Computed values

When the Ag(Ga) defect in beta-Ga2O3 (charge -2, on the Ga site with 6 O at 1.94 to 2.07 Å, atom: Ga with 6 O at 1.87 to 2.10 Å, 3.1 Å from the defect) is calculated with PBEsol ΔSCF on r2SCAN geometries (remark: such values missed their lab check, which had only other elements), the Ga 2p core-level shift relative to the same site in the perfect crystal is -0.90 eV and the Ga 2p core-level shift with respect to the site-averaged pristine bulk value is -0.97 eV.

We ran r2SCAN ΔSCF on a Ga atom (neighbours O at 1.89, 1.93, 1.97, 2.01 and 2.04 Å; nearest metal In at 3.01 Å) in indium gallium oxide (amorphous, 1 In per 1 Ga) (quenched sample no. 7, free of defects) (remark: not checked against measurements; a learned potential made the glass) and found that its ΔBE(Ga 2p) relative to the Ga mean in the defect-free film is -0.04 eV.

We ran r2SCAN ΔSCF on HSE06 geometries on a Ga atom (bonded to 4 N at 1.92 to 2.10 Å; 4.6 Å from the defect's centre; 1.5 Å into the GaN from the interface at the Ga face (0001) of GaN) at a Ga vacancy (charge -3; 6.1 Å into the GaN from the interface at the Ga face (0001) of GaN) in a stack of Al2O3 on GaN(0001) (remark: atoms' shifts narrowly missed their lab check; one small model of the interface; the glass has partly ordered) and found that its Ga 2p BE shift vs. the same atom without the defect is -1.19 eV.

When a Ga atom (with a share of the trapped electrons; neighbours O at 1.90, 1.91 and 1.97 Å; nearest metal Zn at 2.46 Å; 2.39 Å from the defect) at interstitial H (charge -1; as a hydroxyl; nearest metals Ga at 2.4 Å, Ga at 2.5 Å, Zn at 2.8 Å, Ga at 2.9 Å and Ga at 3.0 Å) in gallium zinc oxide (amorphous, 5 Ga per 1 Zn) is calculated with LAK ΔSCF on r2SCAN geometries (remark: not checked against measurements; a learned potential made the glass; metals trap two of the electrons; includes a lasting rearrangement of the glass; without the cell's charged background, about 0.2 eV higher per unit of positive charge), the ΔBE(Ga 2p) relative to the Ga mean in the defect-free film is -0.78 eV.

We ran r2SCAN ΔSCF on a Ga atom (neighbours O at 1.81, 1.89, 2.10 and 2.14 Å; H at 1.60 Å; nearest metal Ga at 2.96 Å; 1.6 Å from the defect) at interstitial H (charge -1; as H on metal; nearest metals Ga at 1.6 Å, Zn at 1.8 Å, Ga at 2.9 Å, Ga at 3.2 Å and Zn at 3.2 Å) in gallium zinc oxide (amorphous, 2 Ga per 1 Zn) (remark: not checked against measurements; a learned potential made the glass; usually not the lowest form at this charge; without the cell's charged background, about 0.2 eV higher per unit of positive charge) and found that its ΔBE(Ga 2p) relative to the Ga mean in the defect-free film is -0.39 eV.

When a Ga atom (with a share of the trapped electrons; neighbours O at 1.90, 1.93 and 1.95 Å; nearest metal In at 2.60 Å; 1.97 Å from the defect) at an O vacancy holding one H (charge -1; as H on metal; the missing O was bonded to 1 In, 2 Ga and 1 Zn; nearest metals In at 1.6 Å, Ga at 2.0 Å, Ga at 2.1 Å, Zn at 2.7 Å and Ga at 3.5 Å) in amorphous phase of In-Ga-Zn-O with 2:3:1 cation stoichiometry is calculated with r2SCAN ΔSCF (remark: not checked against measurements; a learned potential made the glass; it may ionize in a larger cell; metals trap two of the electrons, and in HSE06 such forms are almost never as stable as charge +1; without the cell's charged background, about 0.2 eV higher per unit of positive charge), the ΔBE(Ga 2p) relative to the Ga mean in the defect-free film is -0.95 eV.

We ran r2SCAN ΔSCF on the nearest metal to an H on metal at interstitial H (charge -1) in amorphous phase of In-Ga-Zn-O with 1:3:2 cation stoichiometry (remark: not checked against measurements; a learned potential made the glass; without the cell's charged background, about 0.2 eV higher per unit of positive charge; some sites include a lasting rearrangement of the glass; most sites probably have a lower form) and found that its mean shift in Ga 2p core-electron binding energy (ΔCEBE) across 12 sites where the atom is gallium, measured from that element's average in the defect-free film is -0.28 eV, its min. ΔBE(Ga 2p) (12 Ga sites, vs. mean Ga BE of the defect-free film) is -0.72 eV, its Ga 2p core-level shift (CLS) from the mean Ga 2p BE of the defect-free film, maximum across the 12 sites that are Ga is 0.09 eV, its relative Ga 2p binding energy (Ga mean in the defect-free film set to zero), mean across the 5 sites with 3 O + 1 H coordination is -0.27 eV, its relative Ga 2p binding energy (Ga mean in the defect-free film set to zero), mean across the 6 sites with 4 O + 1 H coordination is -0.29 eV and its mean shift in In 3d core-electron binding energy (ΔCEBE) across 5 sites where the atom is indium, measured from that element's average in the defect-free film is -0.12 eV.

We ran HSE06 ΔSCF on a Ga atom (bonded to 3 N at 1.98 to 2.00 Å; 0.0 Å from the defect's centre; 0.8 Å into the GaN from the interface at the Ga face (0001) of GaN) at a Ga dangling bond (backed by three N) (charge 0; spin moment 1 μB; 0.8 Å into the GaN from the interface at the Ga face (0001) of GaN) in a stack of Al2SiO5/GaN(0001) (remark: atoms' shifts narrowly missed their lab check; one small model of the interface; the mean of any spin-split line) and found that its Ga 2p CLS vs. the mean BE in the defect-free GaN interior is -0.19 eV.

We ran LAK ΔSCF on r2SCAN geometries on a Ga atom (neighbours O at 1.85, 1.89, 1.94 and 2.00 Å; H at 1.63 Å; nearest metal Ga at 3.09 Å; 1.63 Å from the defect) at interstitial H (charge -1; as H on metal; nearest metals Ga at 1.6 Å, Zn at 1.8 Å, Ga at 2.8 Å, Ga at 2.9 Å and Ga at 3.0 Å) in amorphous phase of In-Ga-Zn-O with 1:4:1 cation stoichiometry (remark: not checked against measurements; a learned potential made the glass; usually not the lowest form at this charge; without the cell's charged background, about 0.2 eV higher per unit of positive charge) and found that its ΔBE(Ga 2p) relative to the Ga mean in the defect-free film is -0.95 eV.

We ran r2SCAN ΔSCF on a Ga atom (neighbours O at 1.78, 1.83, 1.84 and 1.93 Å; nearest metal In at 3.02 Å) in indium gallium oxide (amorphous, 3 In per 1 Ga) (quenched sample no. 6, free of defects) (remark: not checked against measurements; a learned potential made the glass) and found that its ΔBE(Ga 2p) relative to the Ga mean in the defect-free film is 0.00 eV.

When a Ga atom (neighbours O at 1.82, 1.83 and 1.86 Å; H at 1.63 Å; nearest metal Zn at 2.96 Å; 1.63 Å from the defect) at an O vacancy holding two H (charge 0; as two H on metals; the missing O was bonded to 1 In, 1 Ga and 1 Zn; nearest metals Ga at 1.7 Å, Zn at 2.1 Å, In at 2.2 Å, Zn at 3.4 Å and Ga at 3.5 Å) in amorphous phase of In-Ga-Zn-O with 2:1:2 cation stoichiometry is calculated with LAK ΔSCF on r2SCAN geometries (remark: not checked against measurements; a learned potential made the glass), the ΔBE(Ga 2p) relative to the Ga mean in the defect-free film is 0.43 eV.

When a Ga atom (bonded to 4 O at 1.82 to 1.87 Å; 1.8 Å from the defect's centre; 2.5 Å into the amorphous InGaZnO4 from the interface) at an O vacancy (charge +2; 3.9 Å into the amorphous InGaZnO4 from the interface) in a stack of amorphous Al2O3 on amorphous InGaZnO4 is calculated with HSE06 ΔSCF (remark: atoms' shifts narrowly missed their lab check; one small model of the interface; includes a wider rearrangement of the stack; an unsure alignment), the Ga 2p BE shift vs. the same atom without the defect is 0.03 eV.

We ran r2SCAN ΔSCF on a Ga atom (neighbours O at 1.80, 1.85, 1.87 and 1.93 Å; nearest metal In at 3.11 Å; 2.45 Å from the defect) at interstitial H (charge +1; as a hydroxyl; nearest metals Ga at 2.4 Å, Zn at 2.7 Å, In at 2.7 Å, Ga at 2.8 Å and In at 3.2 Å) in amorphous phase of In-Ga-Zn-O with 3:2:1 cation stoichiometry (remark: not checked against measurements; a learned potential made the glass; without the cell's charged background, about 0.2 eV higher per unit of positive charge) and found that its ΔBE(Ga 2p) relative to the Ga mean in the defect-free film is 0.42 eV.

We ran HSE06 ΔSCF on a Ga atom (bonded to 1 O at 1.89 Å and 3 N at 1.89 to 1.95 Å; bonded to the added O; 1.5 Å into the GaN from the interface at the N face (000-1) of GaN) at an N dangling bond (backed by three Ga) with O in place of the N (charge 0; 1.1 Å into the GaN from the interface at the N face (000-1) of GaN) in a stack of GaN capped with SiO2 on its polar surfaces (remark: atoms' shifts narrowly missed their lab check; one small model of the interface) and found that its Ga 2p BE shift vs. the same atom without the defect is 0.22 eV.

When a Ga atom (neighbours O at 1.84, 1.88 and 1.90 Å; H at 1.51 Å; nearest metal In at 2.85 Å; 1.51 Å from the defect) at an O vacancy holding one H (charge -1; as H on metal; the missing O was bonded to 1 In and 2 Ga; nearest metals Ga at 1.7 Å, Ga at 1.9 Å, In at 2.2 Å, In at 3.2 Å and Ga at 3.5 Å) in indium gallium oxide (amorphous, 1 In per 2 Ga) is calculated with r2SCAN ΔSCF (remark: not checked against measurements; a learned potential made the glass; the structure isn't a minimum in HSE06; metals trap two of the electrons, and in HSE06 such forms are almost never as stable as charge +1; without the cell's charged background, about 0.2 eV higher per unit of positive charge), the ΔBE(Ga 2p) relative to the Ga mean in the defect-free film is -0.40 eV.

We ran PBEsol ΔSCF on r2SCAN geometries on As on N's site next to Zn on Ga's site in wurtzite GaN (P63mc) (charge -1, atom: Ga with 3 N at 1.94 to 1.95 Å and 1 As at 2.24 Å, 2.2 Å from the defect) (remark: such values missed their lab check, which had only other elements) and found that its E_B(Ga 2p) − E_B(Ga 2p, perfect crystal) is -0.56 eV.

When a Ga atom (with a share of the trapped electrons; neighbours O at 1.87, 1.94 and 2.11 Å; nearest metal Zn at 2.33 Å; 1.09 Å from the defect) at an O vacancy with one H 3.9 Å away (charge -1; as H on metal; the missing O was bonded to 2 In and 1 Zn; the metals nearest to the vacant site are Ga at 1.1 Å, Zn at 1.8 Å, Zn at 2.0 Å, In at 3.3 Å and Zn at 3.4 Å) in amorphous phase of In-Ga-Zn-O with 3:1:1 cation stoichiometry is calculated with r2SCAN ΔSCF (remark: not checked against measurements; a learned potential made the glass; it may ionize in a larger cell; metals trap two of the electrons, and in HSE06 such forms are almost never as stable as charge +1; without the cell's charged background, about 0.2 eV higher per unit of positive charge), the ΔBE(Ga 2p) relative to the Ga mean in the defect-free film is -0.30 eV.

We ran PBEsol ΔSCF on HSE06 geometries on a Ga atom (bonded to 1 Ga at 2.37 Å and 3 As at 2.48 to 2.50 Å; bonded to the added Ga; 6.3 Å into the Al0.25Ga0.75As from the interface) at Ga on As's site (charge -2; 5.0 Å into the Al0.25Ga0.75As from the interface) in a stack of fully strained Al0.25Ga0.75As epilayer on GaAs(001) (remark: atoms' shifts narrowly missed their lab check; one small model of the interface; the alloy is an ordered stand-in; includes this model's interface dipole) and found that its Ga 2p CLS vs. the mean BE in the defect-free GaAs interior is -1.02 eV, its Ga 2p binding energy shift due to initial-state effects, relative to the line averaged over the GaAs interior before the defect is introduced is -0.98 eV and its final-state contribution to the Ga 2p binding-energy shift relative to the mean line inside defect-free GaAs is -0.04 eV.

When a Ga atom (bonded to 3 O at 1.89 to 1.92 Å and 1 In at 2.71 Å; 1.8 Å from the defect's centre; 1.2 Å into the amorphous In3GaZn2O8 from the interface) at an O vacancy (charge 0; 1.1 Å into the amorphous In3GaZn2O8 from the interface) in a stack of amorphous In3GaZn2O8 capped with amorphous Al2O3 is calculated with r2SCAN ΔSCF on HSE06 geometries (remark: atoms' shifts narrowly missed their lab check; one small model of the interface; includes a wider rearrangement of the stack; atoms move off their sites), the Ga 2p BE shift vs. the same atom without the defect is -0.61 eV.

We ran HSE06 ΔSCF on r2SCAN geometries on the N(Ge)-Ga(Ge) complex in diamond-cubic Ge (Fd-3m, No. 227) (at the measured lattice, charge 0, atom: Ga with 1 N at 2.18 Å and 3 Ge at 2.48 to 2.49 Å, part of the defect) (remark: such values missed their lab check, which had only other elements; one k-point can split like atoms by about 0.3 eV) and found that its ΔE_B(Ga 2p) relative to Ga_Ge (q = -1) is 0.84 eV.

We ran r2SCAN ΔSCF on a Ga atom (neighbours O at 1.88, 1.91, 1.94, 1.95 and 2.04 Å; nearest metal Ga at 3.13 Å) in indium gallium oxide (amorphous, 1 In per 5 Ga) (quenched sample no. 3, free of defects) (remark: not checked against measurements; a learned potential made the glass) and found that its ΔBE(Ga 2p) relative to the Ga mean in the defect-free film is -0.01 eV.

We ran HSE06 ΔSCF on r2SCAN geometries on the metal atom (of those within 4 Å) whose 1s level changes most at an O vacancy (charge +2) in gallium zinc oxide (amorphous, 1 Ga per 1 Zn) (remark: not checked against measurements; a learned potential made the glass; without the cell's charged background, about 0.2 eV higher per unit of positive charge; some sites include a lasting rearrangement of the glass) and found that its mean shift in Ga 2p core-electron binding energy (ΔCEBE) across 9 sites where the atom is gallium, measured from that element's average in the defect-free film is 0.91 eV, its min. ΔBE(Ga 2p) (9 Ga sites, vs. mean Ga BE of the defect-free film) is 0.47 eV and its Ga 2p core-level shift (CLS) from the mean Ga 2p BE of the defect-free film, maximum across the 9 sites that are Ga is 1.28 eV.

We ran PBEsol ΔSCF on HSE06 geometries on a Ga atom (bonded to 3 N at 1.95 to 2.02 Å; 1.8 Å from the defect's centre; 4.0 Å into the Al0.25Ga0.75N from the interface at the N face (000-1) of Al0.25Ga0.75N) at an N vacancy (charge -1; 3.3 Å into the Al0.25Ga0.75N from the interface at the N face (000-1) of Al0.25Ga0.75N) in a stack of Si3N4 on the polar faces of Al0.25Ga0.75N (remark: atoms' shifts narrowly missed their lab check; one small model of the interface) and found that its Ga 2p BE shift vs. the same atom without the defect is -0.44 eV, its initial-state contribution to the Ga 2p core-level shift relative to the same atom without the defect is 0.02 eV and its final-state contribution to the Ga 2p core-level shift relative to the same atom without the defect is -0.46 eV.

We ran r2SCAN ΔSCF on a Ga atom (neighbours O at 1.88, 1.88, 1.95, 2.02 and 2.08 Å; nearest metal Ga at 2.78 Å; 3.63 Å from the defect) at an O vacancy (charge +2; the missing O was bonded to 1 In and 3 Ga; nearest metals In at 2.0 Å, Ga at 2.3 Å, Ga at 2.3 Å, Ga at 2.6 Å and Ga at 3.4 Å) in amorphous phase of In-Ga-Zn-O with 1:2:1 cation stoichiometry (remark: not checked against measurements; a learned potential made the glass; includes a lasting rearrangement of the glass; without the cell's charged background, about 0.2 eV higher per unit of positive charge) and found that its ΔBE(Ga 2p) relative to the Ga mean in the defect-free film is 0.53 eV.

We ran r2SCAN ΔSCF on a Ga atom (with a share of the trapped electrons; neighbours O at 1.86, 1.94 and 2.00 Å; nearest metal Zn at 2.47 Å; 1.85 Å from the defect) at an O vacancy (charge 0; the missing O was bonded to 2 Ga and 1 Zn; nearest metals Zn at 1.5 Å, Ga at 1.8 Å, Ga at 2.1 Å, Zn at 3.1 Å and Zn at 3.3 Å) in amorphous In-Ga-Zn oxide (In:Ga:Zn = 1:1:2) (remark: not checked against measurements; a learned potential made the glass; includes a lasting rearrangement of the glass) and found that its ΔBE(Ga 2p) relative to the Ga mean in the defect-free film is -0.52 eV.

When a Ga atom (bonded to 4 O at 1.82 to 1.91 Å; 3.2 Å from the defect's centre; 4.0 Å into the amorphous InGaZnO4 from the interface) at an O vacancy (charge 0; 2.4 Å into the amorphous InGaZnO4 from the interface) in a stack of amorphous InGaZnO4 capped with amorphous HfO2 is calculated with HSE06 ΔSCF (remark: atoms' shifts narrowly missed their lab check; one small model of the interface; includes a wider rearrangement of the stack; atoms move off their sites), the Ga 2p binding energy shift relative to the average inside the defect-free amorphous InGaZnO4 is 0.15 eV.

When the Ga(Al)-C(O) complex in alpha-Al2O3 (R-3c, No. 167) (charge +2, atom: Ga with 5 O at 1.92 to 2.12 Å and 1 C at 1.98 Å, part of the defect) is calculated with PBEsol ΔSCF on r2SCAN geometries (remark: such values missed their lab check, which had only other elements), the ΔE_B(Ga 2p) relative to Ga_Al (q = 0) is 0.24 eV.

We ran LAK ΔSCF on r2SCAN geometries on a Ga atom (with a share of the trapped electrons; neighbours O at 1.85, 1.88 and 1.95 Å; nearest metal Zn at 2.50 Å; 1.69 Å from the defect) at an O vacancy with one H 2.2 Å away (charge -1; as H on metal; the missing O was bonded to 1 Ga and 2 Zn; the metals nearest to the vacant site are Zn at 1.6 Å, Ga at 1.7 Å, Zn at 1.7 Å, Zn at 2.7 Å and Zn at 3.3 Å) in a-InGaZnO4 (remark: not checked against measurements; a learned potential made the glass; it may ionize in a larger cell; metals trap two of the electrons, and in HSE06 such forms are almost never as stable as charge +1; without the cell's charged background, about 0.2 eV higher per unit of positive charge) and found that its ΔBE(Ga 2p) relative to the Ga mean in the defect-free film is -0.84 eV.

We ran HSE06 ΔSCF on r2SCAN geometries on a Ga atom (with a share of the trapped electrons; neighbours O at 1.85, 1.87 and 1.90 Å; nearest metal In at 2.79 Å; 1.66 Å from the defect) at an O vacancy with one H 3.7 Å away (charge -1; as H on metal; the missing O was bonded to 4 In; the metals nearest to the vacant site are Ga at 1.7 Å, In at 1.7 Å, In at 1.8 Å, In at 3.2 Å and Zn at 3.6 Å) in amorphous phase of In-Ga-Zn-O with 4:1:1 cation stoichiometry (remark: not checked against measurements; a learned potential made the glass; it may ionize in a larger cell; metals trap two of the electrons, and in HSE06 such forms are almost never as stable as charge +1; without the cell's charged background, about 0.2 eV higher per unit of positive charge) and found that its ΔBE(Ga 2p) relative to the Ga mean in the defect-free film is -0.68 eV.

We ran HSE06 ΔSCF on a Ga atom (bonded to 3 N at 1.87 Å; 2.4 Å from the defect's centre; 1.7 Å into the Al0.25Ga0.75N from the interface at the Ga face (0001) of GaN) at an N vacancy (charge +3; 1.0 Å into the Al0.25Ga0.75N from the interface at the Ga face (0001) of GaN) in a stack of fully strained Al0.25Ga0.75N epilayer on GaN(0001) (remark: atoms' shifts narrowly missed their lab check; one small model of the interface; the alloy is an ordered stand-in; includes this model's interface dipole) and found that its Ga 2p CLS vs. the mean BE in the defect-free GaN interior is 2.09 eV.

We ran r2SCAN ΔSCF on HSE06 geometries on a Ga atom (bonded to 3 N at 1.92 to 1.95 Å and 1 S at 2.26 Å; bonded to the added S; 1.7 Å into the Al0.25Ga0.75N from the interface at the N face (000-1) of Al0.25Ga0.75N) at an N dangling bond (backed by two Ga and one Al) with S in place of the N (charge 0; 0.6 Å into the Al0.25Ga0.75N from the interface at the N face (000-1) of Al0.25Ga0.75N) in a stack of Al2O3/Al0.25Ga0.75N(0001) (remark: atoms' shifts narrowly missed their lab check; one small model of the interface; the glass has partly ordered) and found that its Ga 2p CLS vs. the mean BE in the defect-free Al0.25Ga0.75N interior is 0.26 eV.

When a Ga atom (with a share of the trapped electrons; neighbours O at 1.86, 1.88 and 1.94 Å; nearest metal Zn at 2.53 Å; 1.56 Å from the defect) at an O vacancy (charge 0; the missing O was bonded to 1 Ga and 3 Zn; nearest metals Ga at 1.6 Å, Zn at 1.7 Å, Zn at 1.9 Å, Zn at 2.4 Å and Zn at 3.4 Å) in amorphous phase of In-Ga-Zn-O with 2:1:3 cation stoichiometry is calculated with HSE06 ΔSCF on r2SCAN geometries (remark: not checked against measurements; a learned potential made the glass), the ΔBE(Ga 2p) relative to the Ga mean in the defect-free film is -0.58 eV.